Computed values

PBE run on ordered Hf0.5Zr0.5S2, 2D sheet, in-plane uniaxial ε = +1%, ⊥ shortest lattice translation finished: electron affinity = 5.2 eV
PBEsol run on Zr2Si3CGe4 in R3m finished: density = 5.401 g/cc, mean nearest-neighbour distance = 2.328 Å, a-axis length = 3.143 Å, unit-cell parameter c = 61.37 Å, Zr-site bond length averaged over the 4 nearest neighbours = 2.793 Å
PBE+D3(BJ) run on SnMoS4 in P-6m2, uniaxially strained by +1.5% along [0001] finished: volume = 20 Å^3/atom
PBE run on Co2P (dicobalt phosphide) in Fm-3m, +1.5% (001) biaxial strain finished: density of states within about 0.2 eV of the Fermi energy = 0.530 states/eV per atom, Fermi-surface average of v_F = 4.825 10⁵ m/s